Simulation summary

Hf2TaCo2 (Immm)
functional: r²SCAN
elastic stiffness C11: 249 GPa
elastic stiffness C12: 159 GPa
elastic stiffness C13: 134 GPa
elastic stiffness C22: 275 GPa
elastic stiffness C23: 113 GPa
elastic stiffness C33: 249 GPa

Ba2Pt6BSb (R-3m, no. 166)
functional: r²SCAN
plasma frequency: 2.07 eV
RMS Fermi velocity: 2.78 ×10⁵ m/s
ρλ: 37.3 ×10⁻¹⁶ Ω m²
minimum plasma frequency: 1.84 eV
maximum Drude plasma frequency: 2.18 eV
resistivity–mean free path product along the best axis: 34.3 ×10⁻¹⁶ Ω m²